First-principles data

Task: estimate the HSE result for V_Ge near the SiO2/Si0.5Ge0.5(001) interface with Si0.5Ge0.5 coherently strained to Si (2.0 Å into the Si0.5Ge0.5 from interface 2, at a site bonded to 1 Ge + 3 Si) (remark: one site in one model; one charge is only metastable; the defect moves or rebonds away from this site; not converged with the cell's size; this method missed its lab check).
Answer: energy of the +2/+1 transition level relative to the valence-band edge of Si0.5Ge0.5 -0.60 eV, thermodynamic transition level (+2/+1), energy below the conduction band edge of Si0.5Ge0.5 1.33 eV, (+2/+1) charge transition level above the a-SiO2 VBM 4.08 eV and trap depth below the conduction band of amorphous SiO2, +2/+1 transition 3.39 eV